{"formula": "Rh", "sg": "Fm3̄m, no. 225", "case": "randomly distributed Mg_Rh substitutional defects, 5.8 defects per 100 lattice sites, static lattice, directionally averaged", "xc": "LDA + Kubo-Greenwood on PBEsol geometries", "residual (zero-temperature) resistivity [μΩ-cm]": 19.1, "specific residual resistivity of the defects ρ0/c [μΩ cm per % of sites]": 3.3}